Computed values

When WMo2Si6 (space group C222, orthorhombic) is calculated with r²SCAN, the lattice constant a is 4.587 Å, the lattice constant b is 7.940 Å and the lattice constant c is 6.588 Å.
We ran LDA on the LaSi2NbO8(100) surface (space group I-4m2, tetragonal) (10.3 Å thick film) and found that its ionization energy is 7.26 eV.